When the Cd15Zn16AlPTe31(011) surface in P1, No. 1 is calculated with r²SCAN, the specific surface energy is 0.28 J m-2.
When the Zr2Sn(20-21) surface in P-62m, No. 189 is calculated with r²SCAN, the specific surface energy is 1.62 J m-2.
We ran r²SCAN on the LaZr3N5(110) surface in C2/m, No. 12 and found that its specific surface energy is 1.57 J m-2.
We ran r²SCAN on the Cs2BaSiO4(11-1) surface in C2/m, No. 12 and found that its specific surface energy is 0.38 J m-2.
We ran r²SCAN on the CsScSe2(01-15) surface in R3m, No. 160 and found that its specific surface energy is 0.29 J m-2.
When the Mg17Sb4Te11(010) surface in Imm2, No. 44 is calculated with r2SCAN+rVV10, the specific surface energy is 0.41 J m-2.
When the (3-2-12) surface of Lu6Pt7Cu in R-3 is calculated with r²SCAN, the specific surface energy is 1.33 J m-2.
When the (213) surface of ScRh2Sb in I4/mmm is calculated with r²SCAN, the specific surface energy is 1.30 J m-2.
We ran r²SCAN on the (011) surface of Ta4Ni3Os3Rh2 in Pm (no spin) and found that its specific surface energy is 2.77 J m-2.
We ran r²SCAN on the Mo3N(001) surface in Amm2, No. 38 and found that its specific surface energy is 2.69 J m-2.
When the CsSc2Si2Te2(01-11) surface in P-3m1, No. 164 is calculated with r²SCAN, the specific surface energy is 0.31 J m-2.
When the ZnBeAlPN4(110) surface in I-4, No. 82 is calculated with r²SCAN, the specific surface energy is 2.61 J m-2.
We ran r²SCAN on the ordered W0.5Mo0.5Pt2(031) surface in Pmmm, No. 47 and found that its specific surface energy is 2.46 J m-2.
We ran r²SCAN on the (101) surface of YPt8Cu4 in I4/mmm and found that its specific surface energy is 1.54 J m-2.
When the (10-10) surface of MgRuS2 in P-3m1 is calculated with r²SCAN, the specific surface energy is 1.02 J m-2.
When the (111) surface of BaSr(O2)2 in P4/mmm is calculated with r²SCAN, the specific surface energy is 0.60 J m-2.
We ran r2SCAN+rVV10 on the (110) surface of PbCd14Te16 in P-42m and found that its specific surface energy is 0.39 J m-2.
We ran r²SCAN on the Mn5Si3(11-22) surface in P63/mcm, No. 193 and found that its specific surface energy is 1.74 J m-2.
When the nickel dioxide(210) surface in Fd-3m, No. 227 (spin-unpolarized) is calculated with r2SCAN+U, the specific surface energy is 1.87 J m-2.
We ran r²SCAN on the AlNbReO6(010) surface in Cmmm, No. 65 and found that its specific surface energy is 1.28 J m-2.
When the (310) surface of PbSeO4 in I41/amd is calculated with r2SCAN+rVV10, the specific surface energy is 0.42 J m-2.
When the (10-10) surface of MgMoN2 in P63/mmc is calculated with r2SCAN+rVV10, the specific surface energy is 2.95 J m-2.
We ran r2SCAN+rVV10 on the MgPdO3(0001) surface in R-3, No. 148 and found that its specific surface energy is 1.18 J m-2.
When the Li3Ag2AuGa4Al2O12(31-4) surface in C2/m, No. 12 is calculated with r²SCAN, the specific surface energy is 1.27 J m-2.
We ran r2SCAN+rVV10 on the (10-11) surface of Hf2N2Te in P-3m1 and found that its specific surface energy is 1.03 J m-2.
We ran GGA-PBEsol on the Cu3Ta2O8(010) surface in P-1, No. 2 and found that its specific surface energy is 0.60 J m-2.
We ran r²SCAN on the Y5RhSn4(041) surface in Cmcm, No. 63 and found that its specific surface energy is 0.92 J m-2.
We ran r²SCAN on the Sr2Fe4GeAs3(131) surface in Pmn21, No. 31 and found that its specific surface energy is 0.71 J m-2.
When the CuGa15As15At(110) surface in Cm, No. 8 is calculated with r²SCAN, the specific surface energy is 0.49 J m-2.
When the Ti3VIr2O(211) surface in Fd-3m, No. 227 is calculated with r²SCAN, the specific surface energy is 2.47 J m-2.
We ran r²SCAN on the (20-3) surface of Ta5C3N in Cm and found that its specific surface energy is 2.00 J m-2.
When the V12Co8ZnSi3(11-23) surface in R-3m, No. 166 is calculated with r²SCAN, the specific surface energy is 2.60 J m-2.